Calculations on ZnGa2GeN4 in I-42m, no. 121 (temperature: 300) with Boltzmann equation in PET-MAD, on a structure that the potential relaxed and DFT didn't yield a ratio of coherences' conductivity κC to total lattice thermal conductivity at room temperature (Boltzmann equation, machine-learned force field) of 0.33 %, a 4ph share of the total scattering rate of heat-carrying phonons at room temperature (phonon BTE with an ML potential) of 3.4 %, a phonon mean-free-path at a normalised accumulated thermal conductivity of 0.5 at room temperature (Peierls–Boltzmann equation, ML interatomic potential) of 332.5 nm, a κ_lat (a axis, 300 K, MLIP-BTE) of 90.22 W/(m·K), a lattice thermal conductivity along the b axis at room temperature from the Boltzmann transport equation with a machine-learning potential of 90.22 W/(m·K) and a lattice thermal conductivity κL in the c direction at room temperature from the phonon BTE with a machine learning interatomic potential of 91.85 W/(m·K). With Boltzmann equation in PET-OMAD, on a structure that the potential relaxed and DFT didn't, we obtain for HgCdS2 in P-4m2, no. 115 (temperature: 300, grain: 50) a ratio of coherences' conductivity κC to total lattice thermal conductivity at room temperature (Boltzmann equation, machine-learned force field) of 5.02 %, a 4ph share of the total scattering rate of heat-carrying phonons at room temperature (phonon BTE with an ML potential) of 42.8 %, a phonon mean-free-path at a normalised accumulated thermal conductivity of 0.5 at room temperature (Peierls–Boltzmann equation, ML interatomic potential) of 12.3 nm, a κ_lat (a axis, 300 K, MLIP-BTE) of 1.95 W/(m·K), a lattice thermal conductivity along the b axis at room temperature from the Boltzmann transport equation with a machine-learning potential of 1.95 W/(m·K) and a lattice thermal conductivity κL in the c direction at room temperature from the phonon BTE with a machine learning interatomic potential of 1.35 W/(m·K). With Boltzmann equation in PET-MAD, on a structure that the potential relaxed and DFT didn't, we obtain for SrLaY3Ge3O13 in P6_3, no. 173 (temperature: 300) a ratio of coherences' conductivity κC to total lattice thermal conductivity at room temperature (Boltzmann equation, machine-learned force field) of 35.08 %, a 4ph share of the total scattering rate of heat-carrying phonons at room temperature (phonon BTE with an ML potential) of 5.9 %, a phonon mean-free-path at a normalised accumulated thermal conductivity of 0.5 at room temperature (Peierls–Boltzmann equation, ML interatomic potential) of 13.1 nm, a κ_lat (a axis, 300 K, MLIP-BTE) of 1.35 W/(m·K), a lattice thermal conductivity along the b axis at room temperature from the Boltzmann transport equation with a machine-learning potential of 1.35 W/(m·K) and a lattice thermal conductivity κL in the c direction at room temperature from the phonon BTE with a machine learning interatomic potential of 2.15 W/(m·K). Calculations on Cu2MgGeTe4 in I-42m, no. 121 (temperature: 300) with Boltzmann equation in PET-MAD, on a structure that the potential relaxed and DFT didn't yield a ratio of coherences' conductivity κC to total lattice thermal conductivity at room temperature (Boltzmann equation, machine-learned force field) of 0.92 %, a 4ph share of the total scattering rate of heat-carrying phonons at room temperature (phonon BTE with an ML potential) of 15.8 %, a phonon mean-free-path at a normalised accumulated thermal conductivity of 0.5 at room temperature (Peierls–Boltzmann equation, ML interatomic potential) of 132.1 nm, a κ_lat (a axis, 300 K, MLIP-BTE) of 7.84 W/(m·K), a lattice thermal conductivity along the b axis at room temperature from the Boltzmann transport equation with a machine-learning potential of 7.84 W/(m·K) and a lattice thermal conductivity κL in the c direction at room temperature from the phonon BTE with a machine learning interatomic potential of 7.27 W/(m·K). With Boltzmann equation in PET-MAD, on a structure that the potential relaxed and DFT didn't, we obtain for Na2CuAuO4 in P2/m, no. 10 (temperature: 300) a ratio of coherences' conductivity κC to total lattice thermal conductivity at room temperature (Boltzmann equation, machine-learned force field) of 3.30 %, a 4ph share of the total scattering rate of heat-carrying phonons at room temperature (phonon BTE with an ML potential) of 10.0 %, a phonon mean-free-path at a normalised accumulated thermal conductivity of 0.5 at room temperature (Peierls–Boltzmann equation, ML interatomic potential) of 14.8 nm, a κ_lat (a axis, 300 K, MLIP-BTE) of 2.45 W/(m·K), a lattice thermal conductivity along the b axis at room temperature from the Boltzmann transport equation with a machine-learning potential of 24.20 W/(m·K) and a lattice thermal conductivity κL in the c direction at room temperature from the phonon BTE with a machine learning interatomic potential of 4.05 W/(m·K). With Boltzmann equation in PET-MAD, on a structure that the potential relaxed and DFT didn't, we obtain for ZnGe2Se in R3m, no. 160 (temperature: 300, grain: 20) a ratio of coherences' conductivity κC to total lattice thermal conductivity at room temperature (Boltzmann equation, machine-learned force field) of 0.46 %, a 4ph share of the total scattering rate of heat-carrying phonons at room temperature (phonon BTE with an ML potential) of 11.0 %, a phonon mean-free-path at a normalised accumulated thermal conductivity of 0.5 at room temperature (Peierls–Boltzmann equation, ML interatomic potential) of 118.6 nm, a κ_lat (a axis, 300 K, MLIP-BTE) of 19.39 W/(m·K), a lattice thermal conductivity along the b axis at room temperature from the Boltzmann transport equation with a machine-learning potential of 19.39 W/(m·K) and a lattice thermal conductivity κL in the c direction at room temperature from the phonon BTE with a machine learning interatomic potential of 16.93 W/(m·K). With Boltzmann equation in PET-MAD, on a structure that the potential relaxed and DFT didn't, we obtain for K2BaTiO4 in Pnma (temperature: 300) a ratio of coherences' conductivity κC to total lattice thermal conductivity at room temperature (Boltzmann equation, machine-learned force field) of 19.01 %, a 4ph share of the total scattering rate of heat-carrying phonons at room temperature (phonon BTE with an ML potential) of 5.9 %, a phonon mean-free-path at a normalised accumulated thermal conductivity of 0.5 at room temperature (Peierls–Boltzmann equation, ML interatomic potential) of 8.5 nm, a κ_lat (a axis, 300 K, MLIP-BTE) of 1.47 W/(m·K), a lattice thermal conductivity along the b axis at room temperature from the Boltzmann transport equation with a machine-learning potential of 3.34 W/(m·K) and a lattice thermal conductivity κL in the c direction at room temperature from the phonon BTE with a machine learning interatomic potential of 1.16 W/(m·K). With Boltzmann equation in PET-MAD, on a structure that the potential relaxed and DFT didn't, we obtain for Ge5Te6 in Cc, no. 9 (temperature: 300) a ratio of coherences' conductivity κC to total lattice thermal conductivity at room temperature (Boltzmann equation, machine-learned force field) of 48.94 %, a 4ph share of the total scattering rate of heat-carrying phonons at room temperature (phonon BTE with an ML potential) of 12.9 %, a phonon mean-free-path at a normalised accumulated thermal conductivity of 0.5 at room temperature (Peierls–Boltzmann equation, ML interatomic potential) of 4.7 nm, a κ_lat (a axis, 300 K, MLIP-BTE) of 0.25 W/(m·K), a lattice thermal conductivity along the b axis at room temperature from the Boltzmann transport equation with a machine-learning potential of 0.20 W/(m·K) and a lattice thermal conductivity κL in the c direction at room temperature from the phonon BTE with a machine learning interatomic potential of 0.25 W/(m·K). Calculations on CuPdO2 in Pmmm, no. 47 (temperature: 300) with Boltzmann equation in PET-MAD, on a structure that the potential relaxed and DFT didn't yield a ratio of coherences' conductivity κC to total lattice thermal conductivity at room temperature (Boltzmann equation, machine-learned force field) of 0.30 %, a 4ph share of the total scattering rate of heat-carrying phonons at room temperature (phonon BTE with an ML potential) of 8.4 %, a phonon mean-free-path at a normalised accumulated thermal conductivity of 0.5 at room temperature (Peierls–Boltzmann equation, ML interatomic potential) of 73.5 nm, a κ_lat (a axis, 300 K, MLIP-BTE) of 31.26 W/(m·K), a lattice thermal conductivity along the b axis at room temperature from the Boltzmann transport equation with a machine-learning potential of 57.89 W/(m·K) and a lattice thermal conductivity κL in the c direction at room temperature from the phonon BTE with a machine learning interatomic potential of 34.61 W/(m·K). With Boltzmann equation in PET-OMat, on a structure that the potential relaxed and DFT didn't, we obtain for SrFe2O4 in P2_1, no. 4 (temperature: 300) a ratio of coherences' conductivity κC to total lattice thermal conductivity at room temperature (Boltzmann equation, machine-learned force field) of 33.74 %, a 4ph share of the total scattering rate of heat-carrying phonons at room temperature (phonon BTE with an ML potential) of 11.3 %, a phonon mean-free-path at a normalised accumulated thermal conductivity of 0.5 at room temperature (Peierls–Boltzmann equation, ML interatomic potential) of 12.7 nm, a κ_lat (a axis, 300 K, MLIP-BTE) of 1.39 W/(m·K), a lattice thermal conductivity along the b axis at room temperature from the Boltzmann transport equation with a machine-learning potential of 1.14 W/(m·K) and a lattice thermal conductivity κL in the c direction at room temperature from the phonon BTE with a machine learning interatomic potential of 1.46 W/(m·K). With Boltzmann equation in PET-MAD, on a structure that the potential relaxed and DFT didn't, we obtain for LiAsTeO6 in P4_2nm, no. 102 (temperature: 300) a ratio of coherences' conductivity κC to total lattice thermal conductivity at room temperature (Boltzmann equation, machine-learned force field) of 1.84 %, a 4ph share of the total scattering rate of heat-carrying phonons at room temperature (phonon BTE with an ML potential) of 3.9 %, a phonon mean-free-path at a normalised accumulated thermal conductivity of 0.5 at room temperature (Peierls–Boltzmann equation, ML interatomic potential) of 75.2 nm, a κ_lat (a axis, 300 K, MLIP-BTE) of 17.44 W/(m·K), a lattice thermal conductivity along the b axis at room temperature from the Boltzmann transport equation with a machine-learning potential of 17.44 W/(m·K) and a lattice thermal conductivity κL in the c direction at room temperature from the phonon BTE with a machine learning interatomic potential of 20.21 W/(m·K). Calculations on NbIrSi in F-43m, no. 216 (temperature: 300) with Boltzmann equation in PET-MAD, on a structure that the potential relaxed and DFT didn't yield a ratio of coherences' conductivity κC to total lattice thermal conductivity at room temperature (Boltzmann equation, machine-learned force field) of 0.27 %, a 4ph share of the total scattering rate of heat-carrying phonons at room temperature (phonon BTE with an ML potential) of 3.1 %, a phonon mean-free-path at a normalised accumulated thermal conductivity of 0.5 at room temperature (Peierls–Boltzmann equation, ML interatomic potential) of 203.4 nm, a κ_lat (a axis, 300 K, MLIP-BTE) of 35.22 W/(m·K), a lattice thermal conductivity along the b axis at room temperature from the Boltzmann transport equation with a machine-learning potential of 35.22 W/(m·K) and a lattice thermal conductivity κL in the c direction at room temperature from the phonon BTE with a machine learning interatomic potential of 35.22 W/(m·K).